Computed values

Ni2SeO [P4/mmm] by CHGNet 0.3.0 (machine-learned potential) => lowest zone-centre optic mode frequency (negative when imaginary) -178.6 cm^-1
orthorhombic In3BP2As2 [Pmm2] by DFT-LDA => lowest zone-centre optic mode frequency (negative when imaginary) 48.07 cm^-1
Li2HfWO6 [P4/m] by DFT (PBEsol) => lowest zone-centre optic mode frequency (negative when imaginary) -238.1 cm^-1
monoclinic CoMnV2O7 [C2] by SevenNet-l3i5 (machine-learned potential) => lowest zone-centre optic mode frequency (negative when imaginary) 71.33 cm^-1
trigonal Sc2AlN3 [P-3m1], +0.8% [0001] uniaxial strain by DFT (PBEsol) => lowest zone-centre optic mode frequency (negative when imaginary) 181.5 cm^-1
SiSn [C2/c], +1% biaxial strain in the (001) plane, other dimensions held by DFT (PBE) => lowest zone-centre optic mode frequency (negative when imaginary) 58.59 cm^-1
Al2AsSb [R3m], +2% biaxial strain in the (11-20) plane by DFT (PBE) => lowest zone-centre optic mode frequency (negative when imaginary) 61.74 cm^-1
orthorhombic ordered Sn0.5Ge0.5S2 [Cmmm] by MACE-MPA-0 (machine-learned potential) => lowest zone-centre optic mode frequency (negative when imaginary) -68.68 cm^-1
trigonal MgCdZnO3 [P3m1], (11-20) plane strained biaxially by +2% by DFT (PBEsol) => lowest zone-centre optic mode frequency (negative when imaginary) 89.10 cm^-1
wurtzite CdSe [P63mc] by DFT (PBE) => lowest zone-centre optic mode frequency (negative when imaginary) 34.60 cm^-1
trigonal TiAsCl [P3m1], (0001)-plane biaxial strain: +1%, cell clamped out of plane by PET-OMAD-S+D3(BJ) (machine-learned potential) => lowest zone-centre optic mode frequency (negative when imaginary) 170.7 cm^-1
tetragonal MgScSe2I [I-4m2], +2.25% [001]/[100] shear strain by DFT (PBEsol) => lowest zone-centre optic mode frequency (negative when imaginary) 35.49 cm^-1, one-third of the trace of the high-frequency dielectric tensor 5.936, orientationally averaged refractive index in the long-wavelength limit 2.437
tetragonal Th2Ag [I4/mcm], using the Th2In cell parameters by DFT (PBEsol) => lowest zone-centre optic mode frequency (negative when imaginary) 45.50 cm^-1
monoclinic Li4SiCS6 [C2] by PET-OMat-S+D3(BJ) (machine-learned potential) => lowest zone-centre optic mode frequency (negative when imaginary) -180.0 cm^-1
tetragonal ordered Ga0.5Al0.5N [P4/mmm], using the ScAlN2 cell parameters by DFT (PBEsol) => lowest zone-centre optic mode frequency (negative when imaginary) 162.2 cm^-1
tetragonal MgLaLuO4 [I4mm] by SevenNet-0 (machine-learned potential) => lowest zone-centre optic mode frequency (negative when imaginary) -139.8 cm^-1